Relaxed structures from a DFT study of Ca on Hf's site next to a vacancy of O in HfO2 (P21/c)

They can include metastable forms and reference structures, such as a clean host or a free molecule. Learned potentials proposed many of the starting structures, and made any amorphous part.

A periodic cell (CaHf47O95, charge -2), relaxed in HSE06:
143
Lattice="-4.2489 10.3633 -5.2169 4.2489 10.3633 5.2169 11.0918 -5.1816 -5.2374" pbc="T T T"
Ca 7.822 5.285 -8.955
O 6.08 6.562 -7.875
O 6.543 3.743 -7.7
O 6.686 9.039 -7.738
O 8.465 0.845 -7.032
O 3.339 6.035 -7.028
O 8.479 11.243 -7.041
O 8.53 6.046 -6.931
Hf 5.105 4.977 -6.779
Hf 5.093 10.123 -6.764
Hf 7.292 2.363 -6.338
Hf 2.183 7.54 -6.299
Hf 7.315 7.508 -6.344
O 9.031 3.429 -6.059
O 9.006 -1.708 -6.038
O 3.906 3.461 -6.028
O 3.905 8.635 -6.028
O 9.027 8.649 -6.039
O -1.248 8.699 -5.934
O 10.784 -3.863 -5.441
O 5.738 1.252 -5.351
O 0.662 6.393 -5.352
O 10.85 1.258 -5.348
O 5.737 6.425 -5.31
O 10.884 6.454 -5.33
O 0.638 11.628 -5.346
O 5.723 11.613 -5.347
O 10.853 11.585 -5.35
O 6.229 3.923 -5.111
O 1.092 9.103 -5.092
O 6.215 9.106 -5.125
O -2.147 12.202 -4.46
O 8.044 1.719 -4.419
O 2.937 6.909 -4.412
O 8.03 6.927 -4.396
O 2.93 12.085 -4.423
O 8.035 12.071 -4.438
Hf 4.656 2.815 -4.151
Hf 9.764 2.803 -4.154
Hf 9.764 7.979 -4.156
Hf -0.475 13.176 -4.155
Hf 9.753 13.174 -4.157
Hf 9.807 -2.432 -4.144
Hf 4.657 7.99 -4.147
Hf -0.499 8.063 -4.056
Hf 4.646 13.166 -4.145
Hf 6.889 0.206 -3.7
Hf 11.988 0.213 -3.714
Hf 1.75 5.402 -3.703
Hf 6.87 5.401 -3.71
Hf 11.986 5.4 -3.717
Hf 1.741 10.583 -3.693
Hf 6.871 10.571 -3.716
Hf 11.986 10.575 -3.717
Hf 6.867 15.763 -3.706
O 8.599 -0.891 -3.423
O 3.486 4.327 -3.436
O 8.591 4.317 -3.438
O 3.48 9.502 -3.424
O 8.588 9.488 -3.426
O 3.476 14.678 -3.426
O 8.56 14.674 -3.436
O 10.408 11.645 -2.757
O 5.313 1.333 -2.735
O 10.413 1.332 -2.744
O 0.187 6.523 -2.718
O 5.311 6.527 -2.722
O 10.405 6.507 -2.739
O 0.217 11.724 -2.719
O 5.31 11.696 -2.74
O 5.292 16.883 -2.74
O 5.78 -1.337 -2.489
O 5.79 3.848 -2.512
O 10.884 3.843 -2.517
O 0.671 3.854 -2.499
O 0.71 9.02 -2.482
O 5.79 9.028 -2.509
O 10.897 9.011 -2.515
O 0.686 14.233 -2.484
O 5.778 14.205 -2.506
O 2.513 0.876 -1.823
O 7.62 0.859 -1.813
O 7.608 6.041 -1.805
O 2.508 6.064 -1.818
O 12.711 6.053 -1.835
O 2.513 11.237 -1.81
O 7.616 11.227 -1.823
O 2.511 16.426 -1.793
Hf 4.212 -0.215 -1.507
Hf -0.897 4.958 -1.517
Hf 4.23 4.977 -1.538
Hf 9.333 4.968 -1.54
Hf -0.914 10.129 -1.524
Hf 4.221 10.149 -1.538
Hf 9.338 10.145 -1.546
Hf -0.896 15.325 -1.521
Hf 4.221 15.327 -1.525
Hf 1.336 2.369 -1.061
Hf 6.441 2.375 -1.101
Hf 11.539 2.373 -1.104
Hf 1.328 7.555 -1.084
Hf 6.44 7.557 -1.091
Hf 11.562 7.556 -1.097
Hf 1.325 12.739 -1.086
Hf 6.451 12.74 -1.097
Hf 1.302 17.941 -1.071
O 3.072 3.491 -0.848
O 8.161 3.451 -0.827
O 13.19 3.499 -0.818
O 3.053 8.645 -0.807
O 8.154 8.644 -0.809
O 3.052 13.822 -0.806
O 4.872 6.446 -0.112
O 9.979 6.439 -0.13
O 4.885 11.615 -0.132
O 0.144 19.368 0.001
O 0.239 3.945 0.109
O 5.38 3.942 0.097
O 10.447 3.927 0.101
O 0.249 9.094 0.127
O 5.363 9.108 0.096
O 10.46 9.107 0.106
O 0.252 14.28 0.118
O 5.365 14.264 0.114
O 2.074 6.908 0.802
O 7.182 6.903 0.797
O 12.286 6.904 0.79
O 2.094 12.071 0.8
O 7.199 12.071 0.787
O 2.04 17.324 0.855
Hf 3.791 7.996 1.083
Hf 8.901 7.989 1.08
Hf 3.799 13.165 1.086
Hf 6.004 5.399 1.53
Hf 6.01 10.579 1.515
O 2.641 4.358 1.792
O 2.61 9.489 1.805
O 7.718 9.468 1.828
O 2.619 14.677 1.796
O 4.444 6.534 2.5
O 4.456 11.686 2.462
O 4.938 9.037 2.692
Hf 3.356 10.151 3.704

A periodic cell (CaHf47O95, charge -1, net moment 1 μB), relaxed in HSE06:
143
Lattice="-4.2489 10.3633 -5.2169 4.2489 10.3633 5.2169 11.0918 -5.1816 -5.2374" pbc="T T T"
Hf 7.706 5.356 -9
O 6.205 6.432 -8.028
O 6.569 9.125 -7.841
O 6.671 3.837 -7.741
O 8.5 0.888 -7.048
O 3.373 6.058 -7.039
O 8.471 11.223 -7.038
Hf 5.079 10.141 -6.761
Hf 5.115 4.994 -6.743
Hf 7.302 2.374 -6.321
Hf 2.19 7.557 -6.312
Ca 7.313 7.597 -6.346
O 9.022 -1.708 -6.03
O 3.919 3.472 -6.03
O 8.998 3.53 -6.025
O 3.884 8.643 -6.037
O 9.203 8.624 -6.035
O -1.218 8.658 -6.012
O 10.861 -3.93 -5.392
O 10.852 1.248 -5.35
O 5.737 1.255 -5.35
O 10.867 6.41 -5.356
O 5.73 11.663 -5.36
O 0.606 6.444 -5.338
O 5.63 6.369 -5.258
O 0.624 11.625 -5.334
O 10.855 11.618 -5.348
O 6.245 3.9 -5.123
O 1.092 9.115 -5.106
O 6.125 9.189 -5.089
O 8.064 1.699 -4.452
O 8.137 6.794 -4.383
O 2.902 6.921 -4.412
O -2.202 12.086 -4.363
O 2.936 12.087 -4.422
O 8.043 12.078 -4.438
Hf 4.667 7.975 -4.16
Hf 9.746 7.98 -4.171
Hf 9.778 -2.372 -4.142
Hf 4.659 2.816 -4.148
Hf 9.758 2.817 -4.142
Hf -0.466 7.991 -4.136
Hf -0.471 13.171 -4.124
Hf 4.661 13.175 -4.149
Hf 9.748 13.159 -4.147
Hf 6.867 0.215 -3.711
Hf 11.966 0.201 -3.707
Hf 1.762 5.401 -3.703
Hf 6.871 5.417 -3.718
Hf 11.987 5.403 -3.711
Hf 1.774 10.586 -3.702
Hf 6.852 10.578 -3.719
Hf 11.992 10.573 -3.712
Hf 6.886 15.762 -3.707
O 8.517 -0.916 -3.421
O 3.477 4.314 -3.417
O 8.57 4.262 -3.384
O -1.644 9.514 -3.375
O 3.467 9.491 -3.414
O 8.572 9.482 -3.431
O 3.483 14.682 -3.421
O 8.584 14.656 -3.423
O 5.293 1.334 -2.733
O 10.412 1.372 -2.738
O 0.198 6.519 -2.724
O 5.303 6.523 -2.695
O 10.443 6.512 -2.726
O 0.179 11.691 -2.717
O 5.301 11.698 -2.737
O 10.417 11.694 -2.738
O 5.309 16.876 -2.732
O 5.769 -1.336 -2.502
O 0.683 3.841 -2.508
O 5.777 3.839 -2.504
O 10.913 3.864 -2.517
O 0.676 9.019 -2.495
O 5.785 9.028 -2.495
O 10.9 9.037 -2.508
O 0.686 14.21 -2.51
O 5.792 14.208 -2.511
O 2.496 0.865 -1.801
O 7.61 0.886 -1.83
O 2.499 6.031 -1.8
O 7.607 6.046 -1.795
O 12.747 6.067 -1.836
O 2.495 11.232 -1.81
O 7.616 11.238 -1.818
O 2.506 16.411 -1.805
Hf 4.22 -0.209 -1.529
Hf -0.887 4.962 -1.527
Hf 4.229 4.961 -1.527
Hf 9.328 4.971 -1.539
Hf -0.823 10.11 -1.522
Hf 4.219 10.146 -1.538
Hf 9.327 10.142 -1.546
Hf -0.882 15.326 -1.519
Hf 4.228 15.328 -1.535
Hf 1.326 2.382 -1.095
Hf 6.44 2.381 -1.097
Hf 11.549 2.377 -1.115
Hf 1.343 7.535 -1.074
Hf 6.435 7.555 -1.092
Hf 11.554 7.56 -1.102
Hf 6.456 12.743 -1.099
Hf 1.324 12.754 -1.08
Hf 1.328 17.912 -1.095
O 3.052 3.442 -0.803
O 8.148 3.474 -0.798
O 13.273 3.463 -0.826
O 3.049 8.636 -0.812
O 8.152 8.646 -0.811
O 3.066 13.811 -0.821
O 4.87 6.435 -0.11
O 9.986 6.449 -0.124
O 4.885 11.622 -0.13
O 0.257 3.914 0.081
O 5.353 3.927 0.108
O 10.47 3.94 0.092
O 0.251 9.089 0.112
O 5.351 9.11 0.109
O 10.457 9.106 0.096
O 0.345 14.29 0.135
O 5.364 14.298 0.1
O 0.233 19.456 0.096
O 2.071 6.911 0.806
O 7.179 6.909 0.805
O 12.308 6.887 0.775
O 2.083 12.08 0.797
O 7.187 12.089 0.796
O 2.069 17.275 0.801
Hf 3.791 7.985 1.081
Hf 8.901 7.988 1.074
Hf 3.796 13.169 1.071
Hf 6.011 5.396 1.515
Hf 6.011 10.581 1.511
O 2.62 4.329 1.79
O 2.615 9.495 1.796
O 7.722 9.494 1.8
O 2.632 14.679 1.804
O 4.463 6.531 2.487
O 4.449 11.699 2.474
O 4.926 9.033 2.716
Hf 3.351 10.146 3.674

A periodic cell (CaHf47O95, charge +1, net moment 1 μB), relaxed in HSE06:
143
Lattice="-4.2489 10.3633 -5.2169 4.2489 10.3633 5.2169 11.0918 -5.1816 -5.2374" pbc="T T T"
Ca 7.618 5.296 -8.953
O 6.073 6.572 -7.867
O 6.55 3.748 -7.691
O 6.68 9.045 -7.732
O 8.598 6.114 -7.104
O 8.503 11.254 -7.077
O 8.475 0.864 -7.033
O 3.343 6.021 -7.033
Hf 5.086 4.962 -6.753
Hf 5.102 10.139 -6.763
Hf 7.289 2.372 -6.325
Hf 7.305 7.526 -6.337
Hf 2.242 7.563 -6.347
O 9.019 3.509 -6.115
O 9.016 -1.707 -6.041
O 3.891 3.466 -6
O 3.927 8.635 -6.039
O 9.009 8.67 -6.002
O -1.3 8.819 -5.807
O 10.835 -3.847 -5.422
O 10.843 1.256 -5.36
O 5.739 1.256 -5.338
O 0.628 6.442 -5.347
O 5.742 6.425 -5.307
O 10.887 6.461 -5.283
O 0.63 11.63 -5.322
O 5.718 11.613 -5.348
O 10.884 11.581 -5.344
O 6.22 3.917 -5.1
O 1.138 9.09 -5.144
O 6.218 9.092 -5.118
O -1.957 11.92 -4.553
O 8.077 6.854 -4.466
O 8.04 12.037 -4.461
O 8.056 1.734 -4.432
O 2.931 6.891 -4.439
O 2.918 12.084 -4.413
Hf 9.761 2.811 -4.161
Hf -0.352 7.826 -4.235
Hf 9.778 -2.411 -4.137
Hf 4.662 2.791 -4.142
Hf 4.655 7.977 -4.139
Hf 9.746 8.003 -4.127
Hf -0.35 13.244 -4.128
Hf 4.652 13.165 -4.148
Hf 9.725 13.152 -4.149
Hf 6.894 0.211 -3.711
Hf 11.98 0.199 -3.71
Hf 1.812 5.367 -3.689
Hf 6.867 5.392 -3.705
Hf 12.008 5.405 -3.672
Hf 1.744 10.59 -3.706
Hf 6.854 10.568 -3.71
Hf 11.977 10.576 -3.703
Hf 6.872 15.752 -3.718
O 8.604 -0.874 -3.431
O 3.483 4.282 -3.387
O 8.594 4.31 -3.438
O 3.417 9.456 -3.406
O 8.552 9.455 -3.388
O 3.472 14.682 -3.412
O 8.567 14.664 -3.428
O 10.421 1.337 -2.756
O 5.313 1.321 -2.724
O 0.247 6.499 -2.721
O 5.303 6.514 -2.721
O 10.418 6.522 -2.72
O 0.29 9.095 -2.652
O 10.404 11.649 -2.748
O 0.193 11.742 -2.692
O 5.283 11.681 -2.739
O 5.305 16.88 -2.731
O 5.791 -1.331 -2.516
O 0.672 3.849 -2.512
O 5.792 3.84 -2.494
O 10.89 3.85 -2.527
O 5.757 9.026 -2.507
O 10.901 9.035 -2.514
O 5.781 14.192 -2.52
O 0.701 14.253 -2.485
O 2.529 0.926 -1.781
O 7.626 0.864 -1.819
O 2.525 6.068 -1.815
O 7.622 6.07 -1.825
O 12.731 6.065 -1.821
O 2.457 11.201 -1.804
O 7.615 11.249 -1.837
O 2.539 16.482 -1.776
Hf 4.233 15.32 -1.56
Hf 4.233 -0.204 -1.517
Hf -0.917 4.959 -1.521
Hf 4.236 4.971 -1.515
Hf 9.334 4.974 -1.542
Hf 4.203 10.149 -1.533
Hf 9.329 10.155 -1.535
Hf -0.903 15.32 -1.509
Hf -0.873 10.277 -1.374
Hf 1.29 2.409 -1.133
Hf 6.464 2.37 -1.11
Hf 11.54 2.373 -1.114
Hf 1.313 7.535 -1.074
Hf 6.442 7.562 -1.094
Hf 11.55 7.565 -1.092
Hf 6.447 12.732 -1.095
Hf 1.35 12.767 -1.069
Hf 1.285 17.967 -1.059
O 3.043 3.503 -0.763
O 8.156 3.461 -0.817
O 13.187 3.495 -0.815
O 2.992 8.66 -0.809
O 8.131 8.681 -0.776
O 3.061 13.823 -0.824
O 9.978 6.443 -0.123
O 4.878 6.452 -0.107
O 4.872 11.624 -0.13
O 0.122 19.365 0.017
O 0.267 3.914 0.114
O 10.451 3.922 0.092
O 5.394 3.955 0.118
O 0.257 9.116 0.109
O 5.326 9.114 0.101
O 10.465 9.11 0.098
O 0.246 14.271 0.124
O 5.362 14.303 0.097
O 2.074 6.869 0.757
O 7.193 6.911 0.789
O 12.289 6.903 0.789
O 2.095 12.088 0.804
O 7.194 12.051 0.795
O 2.044 17.389 0.905
Hf 3.781 7.989 1.078
Hf 8.909 7.994 1.078
Hf 3.803 13.173 1.07
Hf 6.028 5.448 1.545
Hf 6.001 10.569 1.519
O 2.585 4.224 1.831
O 2.61 9.477 1.823
O 2.634 14.709 1.778
O 7.688 9.443 1.884
O 4.437 6.535 2.502
O 4.466 11.7 2.467
O 4.935 9.043 2.709
Hf 3.35 10.143 3.714

A periodic cell (CaHf47O95, charge +2), relaxed in HSE06:
143
Lattice="-4.2489 10.3633 -5.2169 4.2489 10.3633 5.2169 11.0918 -5.1816 -5.2374" pbc="T T T"
Ca 7.664 5.244 -8.947
O 6.088 6.554 -7.875
O 6.543 3.755 -7.688
O 6.687 9.031 -7.743
O 8.658 6.158 -7.187
O 8.5 11.238 -7.083
O 8.476 0.877 -7.044
O 3.343 6.041 -7.039
Hf 5.077 4.971 -6.754
Hf 5.114 10.128 -6.761
Hf 7.316 7.502 -6.352
Hf 7.281 2.377 -6.323
Hf 2.226 7.579 -6.344
O 9.016 3.523 -6.128
O 9.041 -1.72 -6.037
O 3.875 3.49 -5.974
O 3.92 8.646 -6.028
O 8.993 8.66 -5.983
O -1.369 8.838 -5.884
O 10.842 1.26 -5.363
O 5.715 11.612 -5.352
O 5.738 1.254 -5.333
O 5.746 6.424 -5.305
O 10.89 6.448 -5.296
O 0.615 6.47 -5.347
O 10.833 11.549 -5.342
O 0.644 11.687 -5.319
O 1.113 9.091 -5.159
O 6.214 3.913 -5.092
O 6.226 9.083 -5.127
O -1.398 9.65 -4.682
O 8.098 6.807 -4.496
O 8.038 12.026 -4.471
O 8.065 1.727 -4.445
O 2.939 6.881 -4.436
O 2.923 12.086 -4.411
Hf 9.765 2.807 -4.155
Hf -0.367 7.844 -4.161
Hf 9.805 -2.413 -4.136
Hf 4.655 2.79 -4.145
Hf 4.663 7.971 -4.144
Hf 9.745 7.988 -4.122
Hf 4.661 13.171 -4.137
Hf 9.703 13.154 -4.135
Hf -0.246 13.275 -4.088
Hf 6.913 0.203 -3.719
Hf 11.987 0.193 -3.72
Hf 1.809 5.378 -3.707
Hf 6.869 5.385 -3.698
Hf 12.012 5.396 -3.668
Hf 1.755 10.57 -3.714
Hf 6.856 10.562 -3.716
Hf 11.971 10.565 -3.703
Hf 6.873 15.763 -3.717
O 8.616 -0.889 -3.433
O 8.582 4.287 -3.417
O 8.545 9.433 -3.38
O 3.426 9.454 -3.411
O 8.548 14.649 -3.41
O 3.472 14.691 -3.404
O 3.434 4.224 -3.326
O 10.43 1.33 -2.763
O 5.315 1.316 -2.719
O 0.242 6.497 -2.724
O 5.277 6.482 -2.707
O 10.435 6.515 -2.718
O 0.168 11.721 -2.738
O 5.289 11.678 -2.743
O 10.405 11.652 -2.746
O 5.305 16.894 -2.733
O 0.647 3.862 -2.552
O 0.417 9.058 -2.559
O 5.8 -1.309 -2.515
O 5.772 3.835 -2.478
O 10.89 3.851 -2.518
O 5.757 9.013 -2.513
O 10.902 9.032 -2.511
O 5.776 14.2 -2.515
O 0.724 14.251 -2.484
O 7.627 11.264 -1.853
O 2.509 0.933 -1.778
O 7.64 0.871 -1.83
O 2.501 6.026 -1.793
O 7.635 6.092 -1.839
O 12.766 6.078 -1.824
O 2.452 11.203 -1.816
O 2.548 16.534 -1.797
Hf 4.241 15.342 -1.555
Hf 4.264 -0.106 -1.525
Hf -0.933 4.972 -1.52
Hf 4.215 4.957 -1.503
Hf 9.343 4.98 -1.537
Hf 4.207 10.149 -1.538
Hf 9.329 10.154 -1.537
Hf -0.936 15.281 -1.509
Hf -0.857 10.261 -1.383
Hf 1.261 2.458 -1.246
Hf 6.503 2.375 -1.112
Hf 11.539 2.368 -1.117
Hf 1.312 7.546 -1.074
Hf 6.443 7.565 -1.096
Hf 11.564 7.562 -1.091
Hf 6.447 12.73 -1.102
Hf 1.358 12.757 -1.062
Hf 1.165 17.881 -1.076
O 8.155 3.484 -0.798
O 13.183 3.499 -0.816
O 3 8.656 -0.806
O 8.123 8.705 -0.757
O 3.044 13.848 -0.824
O 3.01 3.371 -0.643
O -0.076 1.341 -0.16
O 4.88 6.453 -0.106
O 9.993 6.452 -0.12
O 4.87 11.634 -0.145
O 0.106 19.339 0.015
O 0.285 3.92 0.086
O 10.455 3.923 0.096
O 5.396 3.983 0.131
O 0.255 9.108 0.132
O 5.329 9.118 0.099
O 10.48 9.107 0.097
O 0.238 14.255 0.121
O 5.357 14.316 0.088
O 2.083 6.858 0.766
O 7.206 6.919 0.777
O 12.333 6.877 0.773
O 7.199 12.03 0.782
O 2.096 12.077 0.789
O 2.044 17.353 0.845
Hf 3.788 13.179 1.042
Hf 3.777 7.988 1.069
Hf 8.916 8.014 1.085
Hf 6.056 5.48 1.546
Hf 6.01 10.56 1.519
O 2.579 4.156 1.848
O 2.612 9.472 1.833
O 2.616 14.697 1.787
O 7.686 9.435 1.925
O 4.452 11.698 2.438
O 4.414 6.506 2.502
O 4.921 9.016 2.708
Hf 3.361 10.132 3.71

A periodic cell (CaHf47O95, charge +1, net moment 1 μB), relaxed in HSE06:
143
Lattice="-4.2489 10.3633 -5.2169 4.2489 10.3633 5.2169 11.0918 -5.1816 -5.2374" pbc="T T T"
Ca 7.736 5.329 -8.998
O 6.096 6.565 -7.878
O 6.577 3.77 -7.708
O 6.682 9.042 -7.733
O 8.612 6.093 -7.083
O 8.488 11.242 -7.065
O 8.482 0.868 -7.04
O 3.35 6.034 -7.034
Hf 5.102 4.973 -6.769
Hf 5.107 10.137 -6.76
Hf 7.295 2.382 -6.333
Hf 7.311 7.507 -6.346
Hf 2.229 7.573 -6.341
O 9.04 3.491 -6.127
O 9.023 -1.713 -6.035
O 3.897 3.476 -6.001
O 3.925 8.642 -6.033
O 9.007 8.646 -6.002
O -1.32 8.75 -5.943
O 10.904 -3.853 -5.415
O 10.843 1.266 -5.361
O 5.743 1.258 -5.336
O 5.744 6.426 -5.309
O 0.618 6.452 -5.345
O 10.889 6.457 -5.289
O 5.721 11.617 -5.347
O 10.832 11.555 -5.342
O 0.656 11.667 -5.325
O 1.134 9.077 -5.151
O 6.228 3.92 -5.108
O 6.223 9.093 -5.12
O -1.361 9.622 -4.78
O 8.074 6.856 -4.456
O 8.058 1.735 -4.438
O 2.932 6.891 -4.432
O 2.933 12.078 -4.412
O 8.039 12.052 -4.45
Hf 4.665 2.797 -4.154
Hf 9.763 2.809 -4.156
Hf -0.357 7.828 -4.166
Hf 9.803 -2.413 -4.135
Hf 4.66 7.979 -4.142
Hf 9.748 7.997 -4.121
Hf -0.394 13.219 -4.131
Hf 4.658 13.169 -4.139
Hf 9.73 13.172 -4.137
Hf 6.907 0.207 -3.712
Hf 11.974 0.208 -3.716
Hf 1.813 5.367 -3.696
Hf 6.87 5.394 -3.702
Hf 12.012 5.405 -3.666
Hf 1.744 10.578 -3.715
Hf 6.861 10.571 -3.713
Hf 11.982 10.567 -3.697
Hf 6.873 15.764 -3.71
O 8.612 -0.878 -3.431
O 3.476 4.271 -3.377
O 8.595 4.309 -3.433
O 3.427 9.462 -3.409
O 8.561 9.461 -3.392
O 3.463 14.68 -3.405
O 8.561 14.664 -3.421
O 10.418 1.341 -2.755
O 5.307 1.321 -2.718
O 0.239 6.489 -2.719
O 5.296 6.506 -2.716
O 10.425 6.523 -2.716
O 0.146 11.693 -2.733
O 5.291 11.686 -2.738
O 10.413 11.66 -2.744
O 5.3 16.89 -2.728
O 0.415 9.045 -2.564
O 5.797 -1.315 -2.511
O 0.672 3.848 -2.516
O 5.791 3.84 -2.495
O 10.891 3.854 -2.514
O 5.76 9.025 -2.509
O 10.903 9.036 -2.507
O 0.685 14.223 -2.489
O 5.774 14.203 -2.512
O 2.512 0.905 -1.79
O 7.63 0.873 -1.824
O 2.514 6.051 -1.804
O 7.626 6.074 -1.825
O 12.744 6.069 -1.815
O 2.45 11.21 -1.817
O 7.619 11.251 -1.836
O 2.525 16.498 -1.794
Hf 4.227 15.332 -1.553
Hf 4.262 -0.119 -1.515
Hf -0.914 4.955 -1.513
Hf 4.232 4.965 -1.512
Hf 9.342 4.98 -1.536
Hf 4.207 10.154 -1.538
Hf 9.332 10.158 -1.533
Hf -0.934 15.286 -1.517
Hf -0.85 10.258 -1.374
Hf 1.305 2.417 -1.153
Hf 6.482 2.386 -1.101
Hf 11.544 2.377 -1.107
Hf 1.314 7.546 -1.079
Hf 6.442 7.563 -1.093
Hf 11.558 7.565 -1.084
Hf 6.451 12.737 -1.098
Hf 1.349 12.766 -1.071
Hf 1.163 17.875 -1.088
O 3.04 3.45 -0.753
O 8.158 3.48 -0.802
O 13.197 3.496 -0.815
O 3.001 8.663 -0.807
O 8.132 8.684 -0.773
O 3.048 13.838 -0.817
O 9.985 6.447 -0.117
O 4.875 6.452 -0.107
O 4.873 11.631 -0.138
O 0.135 19.353 0.01
O 0.26 3.933 0.102
O 10.455 3.927 0.101
O 5.366 3.955 0.119
O 0.258 9.118 0.134
O 5.33 9.117 0.096
O 10.468 9.11 0.102
O 0.243 14.264 0.126
O 5.359 14.306 0.096
O 2.07 6.881 0.771
O 7.19 6.905 0.788
O 12.309 6.897 0.788
O 2.095 12.084 0.799
O 7.198 12.051 0.788
O 2.046 17.353 0.848
Hf 3.775 7.993 1.068
Hf 8.904 8.005 1.086
Hf 3.801 13.169 1.068
Hf 6.022 5.435 1.533
Hf 6.012 10.567 1.519
O 2.579 4.236 1.824
O 2.613 9.482 1.825
O 2.628 14.694 1.791
O 7.697 9.448 1.895
O 4.407 6.503 2.498
O 4.458 11.686 2.455
O 4.923 9.008 2.699
Hf 3.363 10.144 3.711

A periodic cell (CaHf47O95, charge +2), relaxed in HSE06:
143
Lattice="-4.2489 10.3633 -5.2169 4.2489 10.3633 5.2169 11.0918 -5.1816 -5.2374" pbc="T T T"
Ca 7.626 5.267 -8.979
O 6.083 6.559 -7.885
O 6.551 3.733 -7.699
O 6.684 9.043 -7.735
O 8.597 6.106 -7.123
O 8.526 11.332 -7.081
O 8.475 0.854 -7.028
O 3.347 6.015 -7.046
Hf 5.092 4.97 -6.759
Hf 5.077 10.102 -6.769
Hf 7.295 2.364 -6.312
Hf 7.312 7.519 -6.347
Hf 2.231 7.552 -6.347
O 9.03 -1.726 -6.054
O 9.02 3.506 -6.112
O 3.902 3.468 -6.015
O 3.918 8.617 -6.039
O 9.003 8.686 -6
O -1.333 8.852 -5.777
O 10.871 -3.831 -5.429
O 10.847 1.26 -5.357
O 5.69 11.588 -5.351
O 5.743 1.245 -5.333
O 0.617 6.445 -5.344
O 5.746 6.42 -5.318
O 10.889 6.462 -5.282
O 0.628 11.634 -5.318
O 10.868 11.588 -5.333
O 6.225 3.915 -5.106
O 1.127 9.086 -5.145
O 6.214 9.081 -5.122
O 8.087 6.846 -4.479
O -1.951 11.928 -4.54
O 8.035 12.029 -4.491
O 8.056 1.729 -4.428
O 2.933 6.88 -4.448
O 2.916 12.085 -4.409
Hf 9.756 2.81 -4.173
Hf -0.36 7.829 -4.229
Hf 9.785 -2.412 -4.141
Hf 4.668 2.793 -4.145
Hf 4.653 7.971 -4.139
Hf 9.75 7.999 -4.128
Hf 9.725 13.103 -4.084
Hf -0.342 13.25 -4.116
Hf 4.639 13.167 -4.136
Hf 6.885 0.206 -3.707
Hf 11.986 0.204 -3.718
Hf 1.814 5.368 -3.69
Hf 6.871 5.392 -3.713
Hf 12.007 5.391 -3.673
Hf 1.743 10.587 -3.704
Hf 6.856 10.551 -3.706
Hf 11.985 10.566 -3.7
Hf 6.868 15.752 -3.721
O 8.568 14.648 -3.464
O 8.597 -0.889 -3.435
O 3.482 4.274 -3.383
O 8.598 4.313 -3.442
O 8.552 9.445 -3.382
O 3.415 9.45 -3.407
O 3.469 14.683 -3.408
O 10.402 1.313 -2.755
O 5.31 1.322 -2.72
O 0.245 6.499 -2.72
O 5.308 6.513 -2.725
O 10.437 6.512 -2.717
O 0.289 9.097 -2.651
O 10.404 11.637 -2.735
O 0.197 11.746 -2.686
O 5.29 11.681 -2.744
O 5.304 16.876 -2.728
O 5.788 -1.334 -2.513
O 0.676 3.846 -2.519
O 5.799 3.842 -2.495
O 10.882 3.822 -2.53
O 5.759 9.025 -2.51
O 10.903 9.03 -2.512
O 5.78 14.195 -2.527
O 0.699 14.26 -2.477
O 7.627 11.254 -1.85
O 2.532 0.939 -1.794
O 7.619 0.854 -1.818
O 12.733 6.027 -1.794
O 2.533 6.074 -1.822
O 7.629 6.074 -1.832
O 2.462 11.204 -1.805
O 2.538 16.49 -1.769
Hf 4.233 15.321 -1.557
Hf 4.231 -0.2 -1.512
Hf -0.91 4.961 -1.522
Hf 4.246 4.978 -1.52
Hf 9.33 4.974 -1.548
Hf 9.328 10.141 -1.527
Hf 4.206 10.151 -1.536
Hf -0.9 15.325 -1.503
Hf -0.873 10.279 -1.376
Hf 11.418 2.305 -1.133
Hf 1.327 2.438 -1.132
Hf 6.465 2.369 -1.109
Hf 1.319 7.536 -1.077
Hf 6.444 7.562 -1.096
Hf 11.553 7.564 -1.085
Hf 6.454 12.735 -1.104
Hf 1.35 12.763 -1.066
Hf 1.286 17.968 -1.062
O 8.17 3.454 -0.816
O 13.1 3.572 -0.813
O 2.991 8.672 -0.8
O 8.128 8.681 -0.768
O 3.059 13.823 -0.821
O 3.051 3.518 -0.748
O 9.98 6.429 -0.119
O 4.881 6.455 -0.107
O 4.88 11.628 -0.134
O 0.01 19.347 -0.038
O 0.274 3.927 0.111
O 10.478 3.9 0.08
O 5.401 3.958 0.122
O 0.26 9.118 0.111
O 5.331 9.115 0.095
O 10.469 9.096 0.098
O 0.246 14.273 0.125
O 5.367 14.306 0.089
O 2.083 6.864 0.748
O 7.195 6.907 0.789
O 12.297 6.897 0.787
O 2.101 12.074 0.818
O 7.207 12.051 0.779
O 2.021 17.409 0.912
Hf 3.789 7.988 1.072
Hf 8.909 7.988 1.083
Hf 3.807 13.179 1.058
Hf 6.027 5.451 1.546
Hf 6.027 10.567 1.501
O 2.583 4.235 1.845
O 2.643 14.716 1.77
O 7.695 9.439 1.889
O 2.611 9.456 1.857
O 4.44 6.545 2.508
O 4.471 11.698 2.46
O 4.962 9.056 2.701
Hf 3.427 10.245 3.661
